Computed values

rhombohedral ordered Si0.5Sn0.5 in R3m, rhombohedral (biaxial ε∥ = -2%, (0001) plane) was studied in PBEsol, where its out-of-plane strain ε⊥ for the (0001) orientation equals 0.935 %.
rhombohedral ordered Sn0.2Ge0.2Si0.6 in R3m, rhombohedral (biaxial ε∥ = -1%, (0001) plane) was studied in PBEsol, where its out-of-plane strain ε⊥ for the (0001) orientation equals 0.482 %.
Within PBEsol, rhombohedral HfZrCN in R3m, rhombohedral (biaxial ε∥ = -2.25%, (0001) plane) is found to have an out-of-plane strain ε⊥ for the (0001) orientation of 1.435 %.
hexagonal Pt6GeSi2 in P-62m, hexagonal (biaxial ε∥ = +1%, (0001) plane) was studied in PBE, where its out-of-plane strain ε⊥ for the (0001) orientation equals -1.652 %.
trigonal ordered W0.5Mo0.5N in P3m1, trigonal (biaxial ε∥ = -1.2%, (0001) plane) was studied in PBE, where its out-of-plane strain ε⊥ for the (0001) orientation equals 0.851 %.
rhombohedral hafnium tantalum niobium carbide Hf2Ta2NbC5 in R-3m, rhombohedral (biaxial ε∥ = -2%, (0001) plane) was studied in PBEsol, where its out-of-plane strain ε⊥ for the (0001) orientation equals 1.324 %.
Within PBE, trigonal AlBN2 in P3m1, trigonal (biaxial ε∥ = -1.5%, (0001) plane) is found to have an out-of-plane strain ε⊥ for the (0001) orientation of 0.422 %.
Within PBE, corundum-type Ga2O3 (biaxial ε∥ = +1%, (0001) plane) is found to have an out-of-plane strain ε⊥ for the (0001) orientation of -0.695 %.
rhombohedral intermetallic NiRu in R-3m, rhombohedral (biaxial ε∥ = +1.2%, (0001) plane) was studied in PBEsol, where its out-of-plane strain ε⊥ for the (0001) orientation equals -0.679 %.
Within PBEsol, trigonal ordered Ga0.5Al0.5As in P3m1, trigonal (biaxial ε∥ = -1.5%, (0001) plane) is found to have an out-of-plane strain ε⊥ for the (0001) orientation of 0.713 %.
Within PBEsol, MgZnO2 in R-3m (-1.5% biaxial strain in the (0001) plane) is found to have an out-of-plane strain ε⊥ for the (0001) orientation of 0.940 %.
Within PBE, rhombohedral indium aluminum oxide InAlO3 in R3c, rhombohedral (biaxial ε∥ = +2%, (0001) plane) is found to have an out-of-plane strain ε⊥ for the (0001) orientation of -1.300 %.
VHfCN in R3m (-1% biaxial strain in the (0001) plane) was studied in PBEsol, where its out-of-plane strain ε⊥ for the (0001) orientation equals 0.663 %.
Within PBE+D3(BJ), hexagonal SbVSe4 in P6_3/mmc, hexagonal (biaxial ε∥ = -2.4%, (0001) plane) is found to have an out-of-plane strain ε⊥ for the (0001) orientation of 3.022 %.
hexagonal ordered ScGa0.5Al0.5O3 in P-6m2, hexagonal (biaxial ε∥ = -3.6%, (0001) plane) was studied in PBEsol, where its out-of-plane strain ε⊥ for the (0001) orientation equals 3.396 %.
rhombohedral ordered Ta0.5Nb0.5Fe2In in R-3m, rhombohedral (biaxial ε∥ = -1.2%, (0001) plane) was studied in PBE, where its out-of-plane strain ε⊥ for the (0001) orientation equals 0.905 %.
Within PBE, rhombohedral intermetallic Ru4Co in R-3m, rhombohedral (biaxial ε∥ = -2.4%, (0001) plane) is found to have an out-of-plane strain ε⊥ for the (0001) orientation of 1.102 %.
Within PBE, trigonal BeZnSeTe in P3m1, trigonal (biaxial ε∥ = +0.75%, (0001) plane) is found to have an out-of-plane strain ε⊥ for the (0001) orientation of -0.305 %.
Within PBE+D3(BJ), In3GaTe2Se2 in P3m1 (+1.6% biaxial strain in the (0001) plane) is found to have an out-of-plane strain ε⊥ for the (0001) orientation of -1.152 %.
In3GaSe4 in P3m1 (+1% biaxial strain in the (0001) plane) was studied in PBE+D3(BJ), where its out-of-plane strain ε⊥ for the (0001) orientation equals -0.626 %.
Within PBEsol, trigonal yttrium scandium indium nitride YSc2In3N6 in P3m1, trigonal (biaxial ε∥ = +1%, (0001) plane) is found to have an out-of-plane strain ε⊥ for the (0001) orientation of -0.573 %.
Within r2SCAN, CsHgAs3O6 in R3 (+1% biaxial strain in the (0001) plane) is found to have an out-of-plane strain ε⊥ for the (0001) orientation of -0.345 %.
rhombohedral aluminum oxide Al2O3 in R3m, rhombohedral (biaxial ε∥ = -3%, (0001) plane) was studied in PBE, where its out-of-plane strain ε⊥ for the (0001) orientation equals 1.460 %.
CdCu2O3 in P3m1 (+0.8% biaxial strain in the (0001) plane) was studied in PBEsol, where its out-of-plane strain ε⊥ for the (0001) orientation equals -0.802 %.